Computed values

| Formula | Space group | Functional | Formation energy [eV/atom] |
|---|---|---|---|
| GeLi2O4Zn | C2/m | PBEsol+D3(BJ) | -1.91 |